Calculated properties

| Compound | Symmetry | System | Method | Largest effective nonlinear optical coefficient d$_{eff}$ under phase matching at 2090 nm [pm/V] | NLO FOM d²/n³ (phase-matched, 2090 nm) [pm²/V²] | d$_{powder}$(2090 nm) [pm/V] | Maximum SHG coefficient d for parallel pump and harmonic polarizations at 2090 nm [pm/V] |
|---|---|---|---|---|---|---|---|
| ordered Ba$_{0.5}$Ca$_{0.5}$TeS$_{3}$ | No. 146 | wavelength: 2090 | at 2090 nm, r2SCAN carried to HSE06's gap by Miller's rule | 62.39 | 234.73 | 79.80 | 103.32 |
| BiKTeS | No. 160 | wavelength: 2090 | at 2090 nm, r2SCAN carried to HSE06's gap by Miller's rule | 46.88 | 67.103 | 35.93 | 52.46 |